DFT results

| Compound | Space group | Functional | Formation energy [eV per atom] |
|---|---|---|---|
| MnScThO5 | P-1 | r2SCAN+U | -3.40 |